| formula | space group | case | theory | remark | result |
|---|---|---|---|---|---|
| Ga₂O₃ in the amorphous state | - | O atom (bonded to 4 Ga; 3.90 Å from the defect) at interstitial H (charge +1; as a hydroxyl; nearest metals Ga at 2.5 Å, Ga at 2.6 Å, Ga at 2.9 Å, Ga at 3.0 Å and Ga at 3.3 Å) | LAK on r2SCAN geometries | such values missed their lab check; a learned potential made the glass | quadrupole coupling C_Q of ¹⁷O 2.96 MHz |
| amorphous InGaZnO₄ with a low mass density of 5.24 g cm⁻³ | - | Ga atom (bonded to 4 O at 1.85 to 1.94 Å), defect-free, melt-quenched sample 2 | LAK on r2SCAN geometries | such values missed their lab check; a learned potential made the glass | quadrupole coupling C_Q of ⁷¹Ga 17.6 MHz |
| one Ir atom on free-standing monolayer 1H-MoS2 with three empty S columns about one ring | - | - | HSE06+rVV10 on r2SCAN+rVV10 geometries | the same calculation in r2SCAN+rVV10 missed its lab check | binding energy (at its deepest site, against the free atom, positive if bound) 6.73 eV; energy relative to an adatom on the pristine sheet (at its deepest site) -3.70 eV |
| unsupported (100) nanosheet comprising 6 cationic layers of m-ZrO₂ (P21/c) | - | clean surface | one-shot HSE06 on r2SCAN+rVV10 orbitals and geometries | not checked against measurements; the k-mesh can miss a band edge | ionisation energy (mean of both faces) 8.26 eV; electron affinity (mean of both faces) 3.16 eV; computed band gap (counting any surface states) 5.1 eV |
| diamond cubic Si | Fd-3m | interstitial Ca, in its lowest form at each charge | DD-r2SCAN | - | relaxation volume (charge +2, Fermi level at the valence band top) 24.3 Å³; relaxation volume (charge +2, Fermi level at the conduction band bottom) 18.9 Å³; slope of the formation energy with tensile biaxial strain in the (001) plane (charge +2, Fermi level at the valence band top) -190 meV/%; slope of the formation energy with tensile strain under uniaxial stress along [110] (charge +2, Fermi level at the valence band top) -89 meV/% |
| the (11-22)[1-100] symmetric tilt grain boundary in hcp Zr | - | - | r2SCAN | r2SCAN puts another bulk phase lower; a lower structure may exist; the boundary is a wide layer | radius of the largest interstitial hole, to the nearest nucleus 2.27 Å |
| clean Si(001)-2×1 with one As atom just underneath the site | - | reaction GeH4(g) → GeH3* + H* (dissociative adsorption) at the two atoms of one dimer (bare Si and bare Si), surface cell area 2.36 nm² | r2SCAN+rVV10 | - | zero-point correction to the activation barrier (from the adsorbed state) -0.03 eV; zero-point correction to the transition-state energy (relative to the separated reactants) 0.00 eV; zero-point correction to the adsorption energy before reaction 0.03 eV; zero-point correction to the reaction energy (from the separated reactants to the product) 0.06 eV |
| aqueous conversion of [Fe(C7H3NO4)(H2O)3]⁺ (distorted octahedral, sextet, ligand bound by 2 carboxyl O and 1 ring N) to [Fe(C7H3NO4)(H2O)4]⁺ (pentagonal bipyramidal, sextet, ligand bound by 2 carboxyl O and 1 ring N) | - | balanced by liquid water; ligand, in any protonation state: dipicolinate | r2SCAN-D4/SMD//B3LYP-D4 with no outer waters | not checked against measurements | standard Gibbs energy change at 25 °C 8.4 kJ/mol |
| SiO₂(101) (α-cristobalite, single SiOH: 4.9 nm⁻²) | - | O atom (in C2H7HfO3; bonded to H and Hf; accepting an H bond from O) of the adsorbed product of the step O-Hf(OMe)3* + H2O → O-Hf(OH)(OMe)2* + MeOH (earlier: Hf(OMe)4 monomer binds at O-H and loses OMe as MeOH), surface coverage 0.61 nm⁻² | HSE06 ΔSCF on r2SCAN+rVV10 geometries | not checked against measurements; the product may have lower forms | core-level O 1s binding-energy shift (relative to O bonded to 2 H in gaseous H2O) -2.23 eV |
| gas-phase dissociative electron attachment e⁻ + Mo(NtBu)Me2 → MoMe2⁻ + NtBu | - | - | r2SCAN-D4//ωB97X-D3(BJ) | not checked against measurements; a ground state's spin is unsure | thermochemical threshold energy at 0 K 3.98 eV |
| oxidation of the Ge–H bond in the SiGe cluster model Ge(SiH₃)₃–H by H₂O₂ in aqueous solution | - | 3 additional explicit water molecules, 1 M etchant, single-step oxidation | r2SCAN-D4/SMD//B3LYP-D4 | this method missed its lab check; the change with temperature is unreliable; B3LYP-D4 and ωB97M-V disagree, so the saddle may be misplaced; ωB97M-V's barriers for Ge and SiGe are far above those from measured etch rates | log10 of the Eyring rate per bond in s⁻¹ (80 °C, 1 mol/L of etchant) -1.3 |
| Ga/Ta co-substituted Pca2₁ ZrO₂ (Ga on 3.12% of cation sites, Ta on 3.12% of cation sites) | - | σ = 0, one Zr₃₀GaTaO₆₄ SQS supercell, coherent polarization reversal with polar/spacer layer exchange | HSE06 on r2SCAN+rVV10 geometries | the band's highest image may be no saddle; another path to the same state is lower | computed band gap (at the transition state) 5.8 eV |
| cyclo[C(CH₂)CHCHCHCH](ads) on Ir(111) | - | - | rev-vdW-DF2 | this method missed its lab check on binding energies | harmonic free energy of adsorption at 10 Pa (200 °C) -2.26 eV; harmonic free energy of adsorption at 10 Pa (300 °C) -1.96 eV; harmonic free energy of adsorption at 10 Pa (400 °C) -1.66 eV |
| the gas-phase dissociative electron attachment e⁻ + RuCpH(CO) → RuH(CO)⁻ + Cp | - | - | ωB97M-V//ωB97X-D3(BJ) | not checked against measurements; a ground state's spin is unsure | thermochemical threshold energy at 0 K 2.74 eV |
| gaseous Ta(NtBu)Cl | - | name: (tert-butylimido)chlorotantalum | binary-encounter-Bethe (BEB) theory on Hartree-Fock orbitals with an ωB97M-V threshold | not checked against measurements; Hartree-Fock's electronic state may differ from DFT's; spin-contaminated | total electron-impact ionization cross section at 50 eV 19.9 Å²; total electron-impact ionization cross section at 70 eV 20.8 Å²; total electron-impact ionization cross section at 100 eV 20.1 Å²; total electron-impact ionization cross section at 200 eV 15.7 Å²; total electron-impact ionization cross section at 500 eV 9.16 Å²; total electron-impact ionization cross section at 1000 eV 5.54 Å² |
| aqueous [Ru(OH)(H2O)5]²⁺ | - | octahedral, doublet | B3LYP-D4/C-PCM with 12 explicit outer waters | - | mean bond length from Ru to hydroxide 1.973 Å; mean bond length from Ru to water 2.082 Å; mean number of hydrogen bonds donated to the outer waters 10.3; mean number of hydrogen bonds accepted from the outer waters 2.7 |
| intermediate in the aqueous oxidation of the Si-Si bond of SiH(OH)-SiH2 in the ring SiH(OH)(SiH2)4 (a cluster model of amorphous silicon) by HO2⁻ | - | 3 further explicit waters, etchant at 1 mol/L, multistep oxidation; at this point: adduct | B3LYP-D4/C-PCM | - | Si-Si distance (bond to the leaving group) 2.353 Å |
| AlH(CH₃)₂ on Al-terminated Al₃Ta(110) | - | - | optB88-vdW//rev-vdW-DF2 | the same calculation in rev-vdW-DF2 missed its lab check on binding energies | harmonic free energy of adsorption at 10 Pa (200 °C) -0.23 eV; harmonic free energy of adsorption at 10 Pa (300 °C) 0.05 eV; harmonic free energy of adsorption at 10 Pa (400 °C) 0.33 eV |
| the gas-phase dissociative ionization e⁻ + SiHClBr → SiHBr + Cl⁺ + 2 e⁻ | - | - | CCSD(T)//ωB97X-D3(BJ) | not checked against measurements | thermochemical threshold energy at 0 K 16.16 eV |
| NH adsorbed on Ni-terminated δ-Ni₂Si(100) (axes b < a < c) | - | 1.05 nm² surface supercell | rev-vdW-DF2 | - | work function (7.6 per nm²) 3.93 eV; mean Bader charge per adsorbate (7.6 per nm²) -1.15 e |
| gas-phase reaction Ru(PhEt)(dmbd) → Ru(PhEt) + dmbd | - | PhEt: ethylbenzene, dmbd: 2,3-dimethylbutadiene | a collision-limit estimate on PBE0-D3(BJ) | not checked against measurements | log10 of an upper bound on the high-pressure rate constant in s⁻¹ (200 °C) -18.0; log10 of an upper bound on the high-pressure rate constant in s⁻¹ (300 °C) -11.2; log10 of an upper bound on the high-pressure rate constant in s⁻¹ (400 °C) -6.5 |
| Al4Ca | I4/mmm | averaged over orientations, single crystal with fully diffuse surfaces | PBEsol + a Boltzmann size-effect model | not checked against measurements; its bulk resistivity comes from a calculation that missed its lab check | square-wire resistivity at 295 K (5 nm wide) 64.7 μΩ cm; square-wire resistivity at 295 K (10 nm wide) 44.7 μΩ cm; square-wire resistivity at 295 K (20 nm wide) 34.6 μΩ cm; square-wire resistivity at 295 K (50 nm wide) 28.8 μΩ cm |
| C₂H₂ on the mixed aluminum/scandium-terminated Al₃Sc (111) surface | - | - | rev-vdW-DF2 | this method missed its lab check | adsorption energy (negative if bound) -2.35 eV; formation energy (against CH4(g) and H2(g)) 2.15 eV |
| β-Ga₂O₃ (space group C2/m) doped with 1.6×10²¹ cm⁻³ Hf (4.17% substitution on the Ga sublattice) | - | ordered neutral dopants, site CN = 6 (O neighbors), undoped-host lattice (r2SCAN), site sym. m, w/o SOC | TASK on r2SCAN geometries | the same calculation in HSE06 missed its lab check | computed change in the band gap (undoped host with as many electrons in jellium) -0.056 eV; rise of the absorption edge (undoped host with as many electrons in jellium) 1.247 eV; optical effective mass (undoped host with as many electrons in jellium) 0.490 m_e; unscreened plasma energy (undoped host with as many electrons in jellium) 2.11 eV |